First-principles data

## intermediate state in Ga-N bond cleavage by NH₃(aq) in GaN modeled as the cluster Ga(OH)₂(H₂O)-NHGa(OH)₂(H₂O), 3 further explicit waters, etchant at 1 mol/L, a path on which the metal first binds the new group; at this point: with the bond whole and a new group other than water on the metal
B3LYP-D4/C-PCM results
Ga-N distance (bond to the leaving group): 1.951 Å

## transition state in the aqueous cleavage of the Ga-N bond of Ga(OH)2(H2O)-NH2 (a cluster model of GaN) by OH⁻, 3 further explicit waters, etchant at 1 mol/L, hydrolysis; at this point: Ga-N breaks
B3LYP-D4/C-PCM results
Ga-N distance (bond to the leaving group): 2.915 Å
magnitude of the imaginary frequency: 48 cm-1

## gaseous Ga(NCO)2⁺, singlet, cation of: bis(isocyanato)gallium
ωB97X-D3(BJ) results
Ga-N distance (center to ligand): 1.719 Å
N-Ga-N angle: 169 degrees

## gaseous Ga(NH3), name: amminegallium
ωB97X-D3(BJ) results
Ga-N distance: 2.450 Å

## gas-phase formation of Ga(NH₂NH)(C₂H₅)₂ and C₂H₆ from Ga(C₂H₅)₃ and N₂H₄ by protonolysis
ωB97X-D3(BJ) results
Ga-N distance (new bond in the first product): 1.83 Å
Ga-N Mayer bond order (new bond in the first product): 1.13
Hirshfeld charge on the Ga in the first product: 0.50 e
H-C distance (new bond in the second product): 1.10 Å
H-C Mayer bond order (new bond in the second product): 0.98

## the first transition state in the aqueous cleavage of the Ga-N bond of Ga(OH)2(H2O)-NHGa(OH)2(H2O) (a cluster model of GaN) by H2O2 (keeping its O-O bond), 3 further explicit waters, etchant at 1 mol/L, a path on which the metal first binds the new group; at this point: Ga-O forms and H transfer
B3LYP-D4/C-PCM results
Ga-N distance (bond to the leaving group): 1.994 Å
magnitude of the imaginary frequency: 559 cm-1
Ga-O distance (forming bond): 2.162 Å
angle between the forming bond and the bond to the leaving group: 85 degrees

## first activated complex in the rupture of the Ga-N bond of the GaN model cluster Ga(OH)₂(H₂O)-NHGa(OH)₂(H₂O) by the Cl⁻ anion in aqueous medium, 3 further explicit waters, etchant at 1 mol/L, a path on which the metal first binds the new group; at this point: Ga-Cl forms and H transfer
B3LYP-D4/C-PCM results
Ga-N distance (bond to the leaving group): 1.985 Å
magnitude of the imaginary frequency: 607 cm-1
Ga-Cl distance (forming bond): 2.753 Å
angle between the forming bond and the bond to the leaving group: 85 degrees

## transition state in the aqueous cleavage of the Ga-N bond of Ga(OH)2(H2O)-NH2 (a cluster model of GaN) by water, 3 further explicit waters, in pure water, hydrolysis; at this point: Ga-N breaks
B3LYP-D4/C-PCM results
Ga-N distance (bond to the leaving group): 3.038 Å
magnitude of the imaginary frequency: 136 cm-1

## first transition state of Ga-N bond breaking in the wet etching of GaN by aqueous HF₂⁻ (cluster model Ga(OH)₂(H₂O)-NHGa(OH)₂(H₂O)), 3 further explicit waters, etchant at 1 mol/L, a path on which the metal first binds the new group; at this point: Ga-F forms
B3LYP-D4/C-PCM results
Ga-N distance (bond to the leaving group): 1.971 Å
magnitude of the imaginary frequency: 92 cm-1
Ga-F distance (forming bond): 2.479 Å
angle between the forming bond and the bond to the leaving group: 80 degrees

## intermediate in the aqueous cleavage of the Ga-N bond of Ga(OH)2(H2O)-NHGa(OH)2(H2O) (a cluster model of GaN) by HO2⁻ (keeping its O-O bond), 3 further explicit waters, etchant at 1 mol/L, a path on which the metal first binds the new group; at this point: with the bond whole and a new group other than water on the metal
B3LYP-D4/C-PCM results
Ga-N distance (bond to the leaving group): 1.953 Å

## the second transition state in the aqueous cleavage of the Ga-N bond of [Ga(OH)3-NH2]⁻ (a cluster model of GaN in an alkali) by HF, 3 further explicit waters, etchant at 1 mol/L, a path on which the metal first binds the new group; at this point: Ga-N breaks
B3LYP-D4/C-PCM results
Ga-N distance (bond to the leaving group): 3.035 Å
magnitude of the imaginary frequency: 131 cm-1

## gaseous Ga(NEt2)2, name: bis(diethylamido)gallium
ωB97X-D3(BJ) results
Ga-N distance (center to ligand): 1.868 Å
N-Ga-N angle: 112 degrees

## the first transition state in the aqueous cleavage of the Ga-N bond of Ga(OH)2(H2O)-NHGa(OH)2(H2O) (a cluster model of GaN) by HO2⁻ (keeping its O-O bond), 3 further explicit waters, etchant at 1 mol/L, a path on which the metal first binds the new group; at this point: Ga-O forms and H transfer
B3LYP-D4/C-PCM results
Ga-N distance (bond to the leaving group): 2.000 Å
magnitude of the imaginary frequency: 618 cm-1
Ga-O distance (forming bond): 2.088 Å
angle between the forming bond and the bond to the leaving group: 106 degrees

## the first intermediate in the aqueous cleavage of the Ga-N bond of Ga(OH)2(H2O)-NHGa(OH)2(H2O) (a cluster model of GaN) by two HF, 3 further explicit waters, etchant at 1 mol/L, its parts already together, a path on which the metal first binds the new group; at this point: with the bond whole and a new group other than water on the metal
B3LYP-D4/C-PCM results
Ga-N distance (bond to the leaving group): 1.946 Å
Ga-F distance (new bond): 1.817 Å
angle between the new bond and the bond to the leaving group: 110 degrees

## second transition state in the aqueous cleavage of the Ga-N bond of Ga(OH)2(H2O)-NHGa(OH)2(H2O) (a cluster model of GaN) by HF2⁻ with NH4⁺, 3 further explicit waters, etchant at 1 mol/L, its parts already together, a path on which the metal first binds the new group; at this point: Ga-F forms
B3LYP-D4/C-PCM results
Ga-N distance (bond to the leaving group): 1.950 Å
magnitude of the imaginary frequency: 94 cm-1
Ga-F distance (forming bond): 2.800 Å
angle between the forming bond and the bond to the leaving group: 84 degrees

## gaseous Ga(NMe2)3
PBE0-D3(BJ) results
Ga-N distance (centre to ligand): 1.815 Å
intrinsic atomic orbital charge on the central Ga: 0.94 e
Bader charge on the central Ga: 1.67 e

## intermediate in the aqueous oxidation of the Ga-N bond of GaCl2(H2O)-NH2 (a cluster model of GaN) by H2O2, 3 further explicit waters, etchant at 1 mol/L, multistep oxidation; at this point: with the bond whole and a new group other than water on the metal
B3LYP-D4/C-PCM results
Ga-N distance (bond to the leaving group): 1.975 Å

## first saddle point on the reaction path for Ga–N bond rupture by HF in water-solvated Ga(OH)₂(H₂O)-NH₂ (cluster model for GaN), 3 further explicit waters, etchant at 1 mol/L, a path on which the metal first binds the new group; at this point: Ga-F forms and 3 H transfers
B3LYP-D4/C-PCM results
Ga-N distance (bond to the leaving group): 2.055 Å
magnitude of the imaginary frequency: 107 cm-1
Ga-F distance (forming bond): 2.320 Å
angle between the forming bond and the bond to the leaving group: 177 degrees

## gaseous Ga(NMe2)2⁻, singlet, anion of: bis(dimethylamido)gallium
ωB97X-D3(BJ) results
Ga-N distance (center to ligand): 1.967 Å
N-Ga-N angle: 97 degrees

## transition state in the aqueous cleavage of the Ga-N bond of [Ga(OH)3-NH2]⁻ (a cluster model of GaN in an alkali) by water, 3 further explicit waters, in pure water, hydrolysis; at this point: Ga-N breaks
B3LYP-D4/C-PCM results
Ga-N distance (bond to the leaving group): 2.925 Å
magnitude of the imaginary frequency: 93 cm-1

## second transition state in the aqueous cleavage of the Ga-N bond of Ga(OH)2(H2O)-NHGa(OH)2(H2O) (a cluster model of GaN) by H2O2 (keeping its O-O bond), 3 further explicit waters, etchant at 1 mol/L, a path on which the metal first binds the new group; at this point: Ga-N breaks
B3LYP-D4/C-PCM results
Ga-N distance (bond to the leaving group): 2.990 Å
magnitude of the imaginary frequency: 124 cm-1

## gaseous Ga(NEt2), name: (diethylamido)gallium
ωB97X-D3(BJ) results
Ga-N distance: 1.888 Å

## transition state in the aqueous cleavage of the Ga-N bond of Ga(OH)2(H2O)-NHGa(OH)2(H2O) (a cluster model of GaN) by OH⁻, 3 further explicit waters, etchant at 1 mol/L, hydrolysis; at this point: Ga-N breaks
B3LYP-D4/C-PCM results
Ga-N distance (bond to the leaving group): 2.863 Å
magnitude of the imaginary frequency: 76 cm-1